{"compound": "BiCuO3", "space_group": "Pnma", "method": "r²SCAN", "rms displacement of O along the a axis at 298 K [angstrom]": 0.100, "b-axis RMS displacement of O at 298 K [angstrom]": 0.103, "r.m.s. amplitude of thermal vibration of O along the c-axis at T = 298 K [angstrom]": 0.121}
{"compound": "HfPN3", "space_group": "C2/c, monoclinic", "method": "r²SCAN", "rms displacement of N along the a axis at 298 K [angstrom]": 0.062, "b-axis RMS displacement of N at 298 K [angstrom]": 0.068, "r.m.s. amplitude of thermal vibration of N along the c-axis at T = 298 K [angstrom]": 0.064}
{"compound": "ZrPtAl", "space_group": "P-62m, hexagonal", "method": "r²SCAN", "r.m.s. amplitude of thermal vibration of Zr along the c-axis at T = 298 K [angstrom]": 0.076, "Zr RMS displacement ⊥ c at 298 K [angstrom]": 0.073, "r.m.s. amplitude of thermal vibration of Pt along the c-axis at T = 298 K [angstrom]": 0.077, "Pt RMS displacement ⊥ c at 298 K [angstrom]": 0.070, "r.m.s. amplitude of thermal vibration of Al along the c-axis at T = 298 K [angstrom]": 0.077, "Al RMS displacement ⊥ c at 298 K [angstrom]": 0.077}
{"compound": "Tb6OsI10", "space_group": "P-1, triclinic", "method": "r2SCAN+rVV10", "rms displacement of Tb along the a axis at 298 K [angstrom]": 0.108, "b-axis RMS displacement of Tb at 298 K [angstrom]": 0.108, "r.m.s. amplitude of thermal vibration of Tb along the c-axis at T = 298 K [angstrom]": 0.109, "rms displacement of Os along the a axis at 298 K [angstrom]": 0.091, "b-axis RMS displacement of Os at 298 K [angstrom]": 0.089, "r.m.s. amplitude of thermal vibration of Os along the c-axis at T = 298 K [angstrom]": 0.091}
{"compound": "Ca2CuRuO6", "space_group": "P21/c, monoclinic", "method": "r²SCAN", "rms displacement of Ru along the a axis at 298 K [angstrom]": 0.058, "b-axis RMS displacement of Ru at 298 K [angstrom]": 0.057, "r.m.s. amplitude of thermal vibration of Ru along the c-axis at T = 298 K [angstrom]": 0.058, "rms displacement of O along the a axis at 298 K [angstrom]": 0.080, "b-axis RMS displacement of O at 298 K [angstrom]": 0.082, "r.m.s. amplitude of thermal vibration of O along the c-axis at T = 298 K [angstrom]": 0.083}
{"compound": "SrMg14NiO16", "space_group": "P4/mmm", "method": "r2SCAN+U", "r.m.s. amplitude of thermal vibration of O along the c-axis at T = 298 K [angstrom]": 0.070, "O RMS displacement ⊥ c at 298 K [angstrom]": 0.079}
{"compound": "RbW3Cl9", "space_group": "P-3, trigonal", "method": "r2SCAN+U", "r.m.s. amplitude of thermal vibration of Rb along the c-axis at T = 298 K [angstrom]": 0.239, "Rb RMS displacement ⊥ c at 298 K [angstrom]": 0.205, "r.m.s. amplitude of thermal vibration of W along the c-axis at T = 298 K [angstrom]": 0.129, "W RMS displacement ⊥ c at 298 K [angstrom]": 0.133, "r.m.s. amplitude of thermal vibration of Cl along the c-axis at T = 298 K [angstrom]": 0.160, "Cl RMS displacement ⊥ c at 298 K [angstrom]": 0.164}
{"compound": "K2PtH4", "space_group": "P42/mnm, tetragonal", "method": "r²SCAN", "r.m.s. amplitude of thermal vibration of K along the c-axis at T = 298 K [angstrom]": 0.167, "K RMS displacement ⊥ c at 298 K [angstrom]": 0.156, "r.m.s. amplitude of thermal vibration of Pt along the c-axis at T = 298 K [angstrom]": 0.139, "Pt RMS displacement ⊥ c at 298 K [angstrom]": 0.131, "r.m.s. amplitude of thermal vibration of H along the c-axis at T = 298 K [angstrom]": 0.192, "H RMS displacement ⊥ c at 298 K [angstrom]": 0.213}
{"compound": "Sr2Bi2O5", "space_group": "Pnma, orthorhombic", "method": "r²SCAN", "rms displacement of Sr along the a axis at 298 K [angstrom]": 0.104, "b-axis RMS displacement of Sr at 298 K [angstrom]": 0.084, "r.m.s. amplitude of thermal vibration of Sr along the c-axis at T = 298 K [angstrom]": 0.087, "rms displacement of Bi along the a axis at 298 K [angstrom]": 0.096, "b-axis RMS displacement of Bi at 298 K [angstrom]": 0.092, "r.m.s. amplitude of thermal vibration of Bi along the c-axis at T = 298 K [angstrom]": 0.090}
{"compound": "Y2NiRhO6", "space_group": "P21/c, monoclinic", "method": "r2SCAN+U", "rms displacement of Y along the a axis at 298 K [angstrom]": 0.071, "b-axis RMS displacement of Y at 298 K [angstrom]": 0.062, "r.m.s. amplitude of thermal vibration of Y along the c-axis at T = 298 K [angstrom]": 0.073, "rms displacement of Ni along the a axis at 298 K [angstrom]": 0.066, "b-axis RMS displacement of Ni at 298 K [angstrom]": 0.063, "r.m.s. amplitude of thermal vibration of Ni along the c-axis at T = 298 K [angstrom]": 0.062}
{"compound": "La2ScCrS6", "space_group": "P21/c, monoclinic", "method": "r²SCAN", "rms displacement of La along the a axis at 298 K [angstrom]": 0.103, "b-axis RMS displacement of La at 298 K [angstrom]": 0.084, "r.m.s. amplitude of thermal vibration of La along the c-axis at T = 298 K [angstrom]": 0.095, "rms displacement of Sc along the a axis at 298 K [angstrom]": 0.087, "b-axis RMS displacement of Sc at 298 K [angstrom]": 0.085, "r.m.s. amplitude of thermal vibration of Sc along the c-axis at T = 298 K [angstrom]": 0.085}
{"compound": "Ti2Ni2AlSb", "space_group": "I-42d, tetragonal", "method": "r²SCAN", "r.m.s. amplitude of thermal vibration of Sb along the c-axis at T = 298 K [angstrom]": 0.064, "Sb RMS displacement ⊥ c at 298 K [angstrom]": 0.061}